First-principles data

Task: estimate the DD-PBE0 + transition-state theory with r2SCAN prefactors result for a single H2 molecule in an interstitial position in amorphous Ga2O3 (mean over sites beside voids) (remark: a learned potential made the glass; not checked against measurements).
Answer: common logarithm of the H2 jump rate over the lowest barrier, per second, 100 °C, charge state 0 -7.4, common logarithm of the H2 jump rate over the lowest barrier, per second, 250 °C, charge state 0 -1.9 and common logarithm of the H2 jump rate over the lowest barrier, per second, 400 °C, charge state 0 1.1